With r²SCAN, we obtain for Bi₂CdMgNaCs (space group Pmm2) a ΔH_f of -0.5 eV atom⁻¹.

With LDA, we obtain for Al₂NiAg (space group Pmma) (remark: doubtful: it includes the strain energy of another functional's geometry) a ΔH_f of -0.4 eV atom⁻¹.